the elementary step H₂(ads) + O(ads) → OH(ads) + H(ads) on Ru(101̄5) was studied in rev-vdW-DF2 (remark: not checked against measurements), where its ΔE_rxn (species adsorbed separately) equals -0.28 eV.